First-principles data

tetragonal Ag$_{2}$Pd$_{9}$Fe (P4/mmm), neutral palladium monovacancy (site 2 of 4), relative to the pure elements, supercell of 24 atoms
functional: r2SCAN+rVV10
remark: doubtful: it includes the strain energy of another functional's geometry
ΔE$_{f}$: 1.3 eV

cubic Ag$_{4}$PdSr (F-43m), neutral silver monovacancy, relative to the pure elements, supercell of 24 atoms
functional: PBEsol
ΔE$_{f}$: 0.8 eV

triclinic Zn$_{3}$Cd$_{2}$Mg$_{2}$S$_{7}$ (P1), neutral interstitial magnesium, relative to the pure elements, supercell of 28 atoms
functional: r2SCAN
ΔE$_{f}$: 1.6 eV

rhombohedral Sc$_{2}$CS (R-3m), neutral scandium monovacancy, relative to the pure elements, supercell of 28 atoms
functional: PET-OMAD-S (machine-learned potential)
ΔE$_{f}$: 7.3 eV